Simulation summary

AuCu4Gd (F-43m) by r²SCAN => formation energy -0.31 eV per atom
ZnSbI (Cmcm) by rev-vdW-DF2 => average volume per atom 34.3 Å3/atom
(10-12)-oriented Au6Rb4Se3S2 surface (P-62c), slab: large by the study of adsorption in HSE06+D4 (starting from r2SCAN+rVV10's structures) => CO adsorption energy (HSE06+D4) -0.12 eV
PbBr2 (P-3m1) by r2SCAN+rVV10 => magnetization M 0.00 Bohr magnetons per atom
NiSrTeO6 (P312), element: O, face: (0 0 1) by r2SCAN+U => surface oxygen vacancy formation energy 0.67 eV
Ba3Sm2WO9 (Immm) by DD-r2SCANH (remark: 4f levels left out) => DD-r2SCANH minimum direct gap minus fundamental gap 0.00 eV
SnGa4O8 (C2/m) by r2SCAN+rVV10, averaged at 300 K => average hole effective mass 4.50 m_e
IrSb (P63/mmc) by r²SCAN => formation energy -0.23 eV per atom
Ti2Sc2O7 (I-4) by r2SCAN+rVV10 => magnetization M 0.00 Bohr magnetons per atom
In3Hg2Ag3Te8 (P-4) by r2SCAN+rVV10 => average volume per atom 33.8 Å3/atom
Na4CuO3 (Cc), (11-1) surface by r²SCAN (remark: perhaps lowered by a distortion) => surface energy σ 0.62 J m-2
AgCuCdSiTe4 (I-4), B on Si's site by a hydrogen-like model (on r2SCAN+rVV10's band mass) (remark: a hydrogen-like estimate) => depth of the deepest CTL from the closest band edge 0.04 eV, dopant acceptor level above the VBM 0.04 eV
ordered AgIn0.5Ga0.5O2 (C2/m) by r²SCAN => K0 140 GPa
WBi6O12 (R-3) by r2SCAN+rVV10 => Wulff shape elongation 1.42, flatness of the Wulff polyhedron 1, Wulff area fraction of the main facet family 33 %, average surface energy of the equilibrium crystal shape 0.528 J m-2, formation energy ΔEf for a 5 nm crystallite -1.528 eV per atom, degree of sphericity of the equilibrium crystal habit 0.92
AuGeAs (C2) by HSE => calculated minimum direct energy gap 0.77 eV, bandgap calculated with spin–orbit coupling (SOC) 0.48 eV
GeTeS (P21/c) by DD-r2SCANH with spin-orbit coupling => DD-r2SCANH minimum direct gap minus fundamental gap 0.16 eV
Mg3(BO3)2 (Pnnm) by HSE => calculated energy gap 7.34 eV
Sn7CoBa24O40 (I-4) by r²SCAN (remark: the magnetic order is undecided) => magnetization M 0.07 Bohr magnetons per atom
CuBiTe2 (Pnma) by r²SCAN => formation energy -0.16 eV per atom [experimental value: CuBiTe2 (phase not stated): formation enthalpy = -61.3 kJ/mol (298 K, EMF)]
Mg11Cu2O13 (C2/m) by r²SCAN => magnetization M 0.00 Bohr magnetons per atom
L12 Ni3Ge (Pm-3m) by r²SCAN => Wulff shape elongation 1, flatness of the Wulff polyhedron 1, average surface energy of the equilibrium crystal shape 1.94 J m-2, formation energy ΔEf for a 5 nm crystallite -0.072 eV per atom, degree of sphericity of the equilibrium crystal habit 0.93
ScCa7F16 (Fm-3m) by PBE0 => calculated energy gap 2.46 eV
CuAlSnSe4 (I-4) by DD-r2SCANH with spin-orbit coupling => calculated energy gap 1.64 eV [experimental value: CuAlSnSe4 (tetragonal): band gap = 1.9 eV]
Pt7Ni2 (P-31m) by r²SCAN => K0 247 GPa
(110)-oriented zinc-blende BePo surface by band alignment in G0W0 (on r2SCAN's bands) => G0W0 electron affinity 3.06 eV, one-shot GW hole barrier ΔEv from TiO2 (rutile) -2.49 eV, lowest carrier injection barrier from rutile-phase TiO2 in one-shot GW -2.49 eV, electron barrier height Φe from rutile-phase TiO2 for the most stable surface in G0W0 1.73 eV
InMgCuTe3 (I-42d) by HSE => average volume per atom 31.6 Å3/atom
CaAl2Si2-type Cd2BaAs2 by r2SCAN+rVV10 => formation energy -0.80 eV per atom
IrRu2O6 (P321) by r²SCAN => K0 250 GPa
V3GaO9 (P21/m) by HSE => magnetization M 0.00 Bohr magnetons per atom
TiSc (Pbcm), spin polarisation off by r2SCAN+rVV10 => average volume per atom 21.0 Å3/atom
GdClF2 (Cmcm) by r2SCAN+U, at the ground state's structure => estimated depth of the Ce³⁺ 5d level below the conduction band edge 0.48 eV
AuCsTe2Se (C2/c) by r2SCAN+rVV10 => elastic shear modulus 6 GPa, modulus of elasticity in tension 17 GPa